Simulation summary

formula & system & functional & remark & result \\
\hline
RuH(PF₂)(PF₃)* → RuH(PF₃)* + PF₂* on Ru(0001) & - & rev-vdW-DF2 & this method missed its lab check; the barrier may be too low, as DFT didn't follow the whole path; an earlier saddle may be higher & Ea from the adsorbed reactant 0.71 eV \\
NH₃* → NH₂* + H* on Mo(110) precovered with 1.8 CH₂CHCH₂/nm² & 1.12 nm² cell & RPBE//rev-vdW-DF2 & - & Ea from the adsorbed reactant 0.77 eV; activation energy of the reverse reaction from the separately adsorbed products 1.62 eV; ΔΔE_TS (covered − clean, each vs. gas phase) 0.05 eV \\